1. gas-phase formation of SnI4 and HCl from SnClI3 and HI by protonolysis: r²SCAN-D4//ωB97X-D3(BJ) enthalpy change from reactants to products at 298 K -19.4 kJ/mol
2. α-AlF3 (11-20), reaction Al(NMe2)3* → Al vacancy + Al(NMe2)3(g) at a top Al atom (originally bonded to 5 F), 1.39 nm² surface cell: rev-vdW-DF2//r²SCAN+rVV10 (remark: not checked against measurements; a state may be metastable) etch product desorption energy 2.84 eV
3. (110) face of GaAs with no preadsorbed species, etch step *GaBr + HBr(g) → *GaBr-Br + H (on 1 As), where Br is shared with Ga (HBr splitting its H-Br bond; once the site has reacted with 1 HBr), 1.35 nm² surface cell: r²SCAN+rVV10 (remark: the molecule first splits at other atoms; the saddle covers only a later part of the step) Ga-Br distance at the transition state (a bond that the reaction forms) 2.89 Å, scissile Br–H bond length in the transition structure 3.07 Å
4. amorphous In-Ga oxide (In:Ga = 1:1), O atom (bonded to 2 In and 1 Ga; 2.37 Å from the defect) at an O vacancy holding one H (charge -1; as H on metal; the missing O was bonded to 3 In and 1 Ga; nearest metals Ga at 1.7 Å, In at 2.0 Å, In at 2.4 Å, In at 2.7 Å and In at 2.9 Å): LAK on r²SCAN geometries (remark: such values missed their lab check; a learned potential made the glass; the structure isn't a minimum in HSE06; it may ionize in a larger cell; metals trap two of the electrons, and in HSE06 such forms are almost never as stable as charge +1) ¹⁷O C_Q 4.88 MHz
5. TS of the addition reaction MoOCl3(g) + Si2H6(g) → Mo(SiH3O)(SiH3)Cl3(g), reaction path with spin multiplicity 2: ωB97X-V modulus of the imaginary frequency ω‡ 335 cm⁻¹, internuclear distance R(Mo–Si) of the additional bond between the two reactant fragments 2.87 Å, Mayer bond order of the additional Mo–Si bond between the two reactants 0.27, Σq_Hirshfeld (atoms of reactant 1) -0.20 e, total spin population on the atoms of the first reactant 1.01
6. monoclinic HfO2, H_{i}-La_{Hf}, charge state -2: DFT (r2SCAN) QTAIM charge of a single O atom 3.0 Å away from the defect centre -1.36 e, QTAIM charge of a single Hf atom 3.0 Å away from the defect centre 2.59 e, mean Bader charge on 2 O atoms at 3.2 Å from the defect centre -1.35 e, QTAIM charge of a single O atom 3.4 Å away from the defect centre -1.33 e, QTAIM charge of a single O atom 3.5 Å away from the defect centre -1.35 e, QTAIM charge of a single O atom 3.7 Å away from the defect centre -1.35 e
7. H-covered Si(001)-2×1, neutral Sb atom on Si's site, 2.36 nm² cell: RPBE//r²SCAN+rVV10 (remark: r2SCAN+rVV10 missed its lab check; a state is metallic, and so sensitive to the k-mesh) segregation energy from the ninth atomic layer to the sixth atomic layer, negative if favorable 0 eV, segregation energy from the ninth atomic layer to the top atomic layer, with that site's H gone to the gas as ½ H2 (negative if favourable) -1.41 eV
8. unsupported 6-cation-layer slab model of the (11-20) surface of α-Al2O3 (corundum, R-3c), planes indexed in a 4.8 Å × 4.8 Å × 13.0 Å cell, 3 O → 2 N exchanges at a coverage of 1 per 36 Å² cell on each face: r²SCAN+rVV10 (remark: not checked against measurements) cation interlayer relaxation Δd_1,2 vs. bulk (counted from the surface inward, top and bottom averaged) -1.0 %, cation interlayer relaxation Δd_2,3 vs. bulk (counted from the surface inward, top and bottom averaged) 0.5 %, cation interlayer relaxation Δd_3,4 vs. bulk (counted from the surface inward, top and bottom averaged) 0.0 %
9. alpha-quartz SiO2 (P3221), S_{O}-Ge_{Si}, charge +1, spin 1/2, about C1 symmetry, nucleus: Ge with 3 O at 1.70 to 1.72 Å and 1 S at 2.25 Å, part of the defect, 2.25 Å from the atom with the most spin: PBEsol on HSE06 geometries (remark: the isotropic part lacks core polarization) isotropic component of the germanium-73 hyperfine tensor 9.78 MHz, ⁷³Ge dipolar hyperfine constant T (A∥ = a_iso + 2T) 0.40 MHz
10. amorphous InGaZnO4 of low density (5.53 g/cm³), O atom (neighbours Ga at 1.81 Å (which has 4 O), Zn at 2.11 Å (4 O), In at 2.24 Å (4 O), In at 2.49 Å (5 O); 2.14 Å from the defect) at an O vacancy (charge +2; the missing O was bonded to 2 In and 1 Ga; nearest metals In at 2.2 Å, Ga at 2.3 Å, In at 2.4 Å, In at 3.3 Å and Ga at 3.6 Å), 1 eV broadening, energy scale calibrated to ZnO's measured peak: r²SCAN with half a core hole (remark: not checked against measurements; a learned potential made the glass) absolute height of the 1st of 4 peaks in the oxygen K-edge absorption spectrum 1.18 Mb, σ_peak (O K-edge, 2nd of 4 peaks) 0.99 Mb, oxygen K-edge X-ray absorption cross section at peak 3 of 4 0.48 Mb, O K-edge absorption cross section at the 4th of 4 peaks 0.47 Mb
11. bare Ir(111) surface, ordered monolayer of the thiol C6H5F9S (R-SH → RS* + ½ H2, R = 1H,1H,2H,2H-perfluorohexyl), surface density 3.14 molecules per nm², 2 in each cell: optB88-vdW on rev-vdW-DF2 geometries (remark: this kind of calculation missed its lab check; such changes were mostly too negative; noisy by about 0.05 eV) work function shift ΔΦ on coating -0.50 eV
12. SiO2 on (1-100)-oriented SiC (4H polytype), Si atom (bonded to 4 O at 1.58 to 1.84 Å; 3.2 Å from the defect's centre; 5.9 Å into the amorphous SiO2 from the other interface) at an O vacancy (charge +2; 4.6 Å into the amorphous SiO2 from the interface) in a stack: PBEsol ΔSCF on HSE06 geometries (remark: atoms' shifts narrowly missed their lab check; one small model of the interface; atoms move off their sites; a final state kept from drawing electrons into an empty level; the frozen core made Si's shifts 12% too large in test molecules; not converged with the cell's size) Si 2p chemical shift relative to the same atom in the absence of the defect 1.49 eV, initial-state contribution to the Si 2p core-level shift relative to the same atom without the defect 1.52 eV
13. rutile TiO2 (P42/mnm), Fe_{Ti}, total magnetization (μB): 4 for q = +2, 3 for q = +1: DD-r²SCAN (remark: one charge is never the lowest (negative U); the spin is unsure; depends on the cell's size; the host also self-traps holes; such values missed their lab check) vertical optical ionization energy, hole to the valence band, initial charge state +2 1.45 eV
14. the aqueous equilibrium [TiO(H2O)5]²⁺ + C6H6O3 ⇌ [Ti(C6H5O3)(OH)(H2O)3]²⁺ + 2 H2O, ligand, in any protonation state: maltolate: ωB97M-V/C-PCM//B3LYP-D4 with no outer waters (remark: not checked against measurements, and ωB97M-V/SMD's mean absolute error on binding constants is 9.3 log units) decimal logarithm of the equilibrium constant K at 25 °C 5.4
15. clean Mo(110) surface, O atom (bonded to C and Hf, and to Mo of the surface; one of 3 alike) of intact adsorbed Hf(OiPr)4, adsorption density 0.65 nm⁻²: PBEsol ΔSCF on r²SCAN+rVV10 geometries (remark: not checked against measurements) core-level O 1s binding-energy shift (relative to O bonded to C and Hf in gaseous Hf(OiPr)4, after adding the adsorbate-free surface's work function) -0.30 eV
16. Ti substituted at the W position in non-crystalline Ru46W28N26, averaged over sites: RPBE on r²SCAN geometries (remark: not checked against measurements; a learned potential made the glass; only 2 sites gave a value) substitution energy relative to bulk Ti and bulk W -1.85 eV
17. otherwise unpassivated InP(110) surface, reaction SH* → S* + H* (decomposition of an adsorbed fragment; the group's H moves to a surface P atom that is three or more bonds from its site, and its S atom bonds to a surface In atom that is two bonds from its site) at two bonded surface atoms (In-SH and P-H), 1.47 nm² surface cell: rev-vdW-DF2//r²SCAN+rVV10 (remark: r2SCAN+rVV10 missed its lab check on barriers) E_act, measured from the start of the reaction coordinate 0.50 eV, reverse activation energy from an intermediate 0.07 eV
18. Si0.5Ge0.5(100)-(2×1), with one H on each dimer atom, band of the symmetric Hf-N stretch of N bonded to two C and Hf (mixed with the rock of CH3 bonded to N; symmetric N-C stretch of CH3 bonded to N; one mode per cell) at the reacting site after the step Si-H* + Hf(NMe2)4 → Si-Hf(NMe2)3* + HNMe2, 1.2 nm² cell: DFT (PBEsol) (remark: not checked against measurements; one random arrangement of the alloy; the product may have lower forms; rough, from few k-points) IIR per cell (in-plane, x + y) 0.6 km/mol
19. a-GaZnO (Ga:Zn = 1:2), O atom (bonded to 3 Ga at 1.84 to 2.05 Å), undefected host, quenched structure no. 5: r²SCAN with semicore states (remark: such values missed their lab check; a learned potential made the glass) ¹⁷O C_Q 4.55 MHz
20. elementary step MoOBr* + * → MoO* + Br* on Mo5Si3(110) with Si termination: rev-vdW-DF2 (remark: the barrier may be too low, as DFT didn't follow the whole path) d(Mo–Br) at the transition state for the bond being cleaved 3.51 Å, transition-state imaginary-mode wavenumber with immobile slab atoms, sign dropped 50 cm⁻¹, transition-state net Bader charge of the adsorbate -0.21 e, E_ZPE(TS) − E_ZPE(IS) 0.00 eV
21. single Rh adatom at a close-packed step of V(110): DFT (PBEsol) (remark: the same calculation in r2SCAN+rVV10 missed its lab check on metal adatoms; the adatom is metastable, as it's lower once it enters or rearranges the surface) adatom adsorption energy at the lower step edge, referenced to the isolated atom (negative if bound) -7.808 eV
22. amorphous phase of In-Ga-Zn-O with 2:3:1 cation stoichiometry, O atom (bonded to 1 In and 2 Ga; 1.75 Å from the defect) at interstitial H (charge -1; as a hydroxyl; nearest metals Ga at 2.3 Å, Ga at 2.3 Å, Ga at 2.7 Å, In at 2.8 Å and In at 2.9 Å): HSE06 on r²SCAN geometries (remark: such values missed their lab check; a learned potential made the glass; metals trap two of the electrons, and in HSE06 such forms are almost never as stable as charge +1) ¹⁷O C_Q -4.77 MHz
23. the gas-phase ligand exchange Ni(CH2CHCH2)Cp + Ga(CH3)3 → Ni(CH3)Cp + Ga(CH2CHCH2)(CH3)2: ωB97M-V//ωB97X-D3(BJ) (remark: not checked against measurements) enthalpy change from reactants to products at 298 K 105.4 kJ/mol, reaction Gibbs energy ΔrG at 100 °C and 1 bar 86.5 kJ/mol, reaction Gibbs energy ΔrG at 200 °C and 1 bar 81.8 kJ/mol, reaction Gibbs energy ΔrG at 300 °C and 1 bar 77.1 kJ/mol, reaction Gibbs energy ΔrG at 400 °C and 1 bar 72.5 kJ/mol
24. a-InGaO (In:Ga = 2:1), O atom (of a hydroxyl; neighbours In at 2.26 Å (which has 6 O), In at 2.32 Å (6 O); H at 0.973 Å; 0.97 Å from the defect) at interstitial H (charge +1; as a hydroxyl; nearest metals In at 2.5 Å, Ga at 2.6 Å, In at 2.6 Å, Ga at 2.8 Å and In at 2.8 Å), spectral broadening 1 eV, measured ZnO peak used as the energy calibration standard: r²SCAN with a full core hole (remark: not checked against measurements; a learned potential made the glass) absolute height of the 1st of 2 peaks in the oxygen K-edge absorption spectrum 1.27 Mb, σ_peak (O K-edge, 2nd of 2 peaks) 0.94 Mb
25. MFM capacitor at V = 0 (film: Pca21 Hf0.5Zr0.5O2 (001), both electrodes: Ni (111)), idealized single-domain stack with sharp interfaces, ordered alloy film of 8 cation planes, its in-plane lattice imposed on cubic close-packed Ni, polarization taken as the change from cubic fluorite: r²SCAN+rVV10 (remark: not checked against measurements) minimum in-plane principal strain applied to the electrode to match the film (positive for tension) -2.1 %, maximum in-plane principal strain applied to the electrode to match the film (positive for tension) 3.6 %
26. (010) β-Ga2O3 hydroxylated to 5.8 bridging and 5.8 terminal OH/nm², Al atom (in C2H6Al; bonded to 2 C, and to 3 O of the surface) of the adsorbed product of the step O-H* + AlMe3 → O-AlMe2* + CH4, adsorption density 0.73 nm⁻²: r²SCAN+rVV10 (remark: the product may have lower forms) shortest Al-C bond distance 1.99 Å, length of the longest aluminum–carbon bond 2.00 Å, shortest adsorbate–surface Al–O distance 1.87 Å, d_max(Al–O) to the surface 2.01 Å, Δz above the uppermost heavy atom of the adsorbate-free surface 0.1 Å
27. a regular Al-Sn bond near the interface of amorphous Al2O3 on SnO(001), 0.7 Å into the SnO from interface 1, total charge 0, reaction: Al-Sn + NH3 → Al-NH2 + H-Sn: HSE06+D3(BJ) (remark: one path at one site in one model; may include a change elsewhere in the stack; not checked against measurements) EIS − E(site⁰) − E(NH3, gas) -0.57 eV, energy of the transition state with respect to the neutral site plus free NH3 2.16 eV, FS energy referenced to the separated reactants, neutral site and gas-phase NH3 0.55 eV
28. polar orthorhombic ZrO2, Si_{i}: DFT (r2SCAN) (remark: the guest may have taken a host atom's site) nearest-neighbour distance dNN of Si (neighbour: Zr), charge -4 2.44 Å
29. bare InAs(110), etch step *InBr2 + Br2(g) → *InBr2-Br + Br (on 1 As), where Br is shared with In (Br2 splitting its Br-Br bond; once the site has reacted with 2 Br2), 1.57 nm² cell: r²SCAN+rVV10 (remark: not checked against measurements; a higher saddle may lie on the way; a lower path may exist; the saddle covers only a later part of the step; the saddle may be that of another motion) transition-state energy relative to the initial state of the path 0.22 eV, transition-state energy relative to the separated reactants -1.19 eV
30. Si2N2O (Cmc21), Sb migration by the interstitial mechanism, path: the lowest for long-range travel along one line, charge -1: DD-r²SCAN (remark: not checked against measurements) activation energy for migration 0.78 eV
31. 4H-SiC (P63mc), F on C's site next to Ti on Si's site, 4H polytype, charge +1, on the C site with 4 Si at 1.88 to 1.90 Å and the Si site with 4 C at 1.88 to 1.89 Å, atom: C with 3 Si at 1.86 to 1.88 Å and 1 Ti at 1.98 Å, 2.0 Å from the defect: HSE06 ΔSCF on r²SCAN geometries (remark: such values missed their lab check) C 1s binding energy shift with respect to the corresponding site in the pristine bulk -0.07 eV, C 1s BE shift referenced to the mean over C sites in the pristine host -0.09 eV
32. the reaction Si3H8* → SiH3SiHSiH3* + H* on Ni/Si-terminated NiSi(111) precovered with 6.9 Cl per nm², 1.16 nm² cell: harmonic transition-state theory on r²SCAN+rVV10//rev-vdW-DF2 (remark: the same calculation in rev-vdW-DF2 missed its lab check on clean surfaces' barriers; no saddle was found on the path) common logarithm of the reaction probability per surface collision from the gas phase at 300 °C, layer blocking not included -8.5